Computed values

crystal  symmetry  functional  refractive index  birefringence
KNb(BO3)2  R-3  r2SCAN, of the electrons alone, at long wavelengths  1.848  0.322
CaSiF₆  R3̄, no. 148  r2SCAN, of the electrons alone, at long wavelengths  1.369  0.004
WOI₃  Immm, no. 71  r2SCAN, of the electrons alone, at long wavelengths  2.971  1.196
RbInO2  R-3m  r2SCAN, of the electrons alone, at long wavelengths  1.936  0.134
NaAsS2  C2/c  r2SCAN, of the electrons alone, at long wavelengths  2.545  1.039
SrTiN2  P4/nmm  r2SCAN, of the electrons alone, at long wavelengths  2.692  0.176
NaPO3NH3  P63  r2SCAN, of the electrons alone, at long wavelengths  1.553  0.035
CaCd(SeCN)₄  I4̄, no. 82  r2SCAN, of the electrons alone, at long wavelengths  1.840  0.113